With PBEsol, we obtain for Ag substituting for vanadium (Ag_V) (12-fold site) in V5Se4 [I4/m, #87] (1 in 15) a substitutional energy of 2.48 eV.

With LDA+SOC, we obtain for a (0001) film of Ir4Co (about 11 Å thick ({111} on the underlying cubic axes), with Rh for the outermost Ir) a work function of 5.48 eV.

Calculations on the (110) surface of NbMnCoGa [F-43m, #216] (10.4 Å film) with r²SCAN yield a net spin moment of 0.92 μB/atom.

With r2SCAN+rVV10, we obtain for Li substituting for Ni (LiNi) (site 1 of 2) in T′-La4Ni3O8 (1 in 6) an electronic density of states near the Fermi level (within about 0.4 eV) of 0.077 states/eV per atom, a spin polarization ratio near the Fermi energy of 40.66 %, a net magnetic moment of the simulation cell (spin only) of 2.998 Bohr magnetons and a largest single-site spin moment (m_max) of 0.818 Bohr magnetons.

Calculations on MnAl5 [P6322, #182] with HSE06 yield an electronic density of states near the Fermi level (within about 0.4 eV) of 0.228 states/eV per atom.

Calculations on Sc4InAl3N8 [R3m] with PBEsol yield a heat of formation of -1.44 eV per atom.

Calculations on Hg substituting for In in InBi [P-6m2] (1 in 18) with LDA (remark: doubtful: the cells may differ in a second way, such as a distortion that only some of them made, so their differences needn't come from the stated change) yield an electronic density of states near the Fermi level (within about 0.4 eV) of 0.494 states/eV per atom.

Calculations on SiP [Pnnm] with MS-B86bl yield a 50th-percentile optical transition energy of 4.339 eV.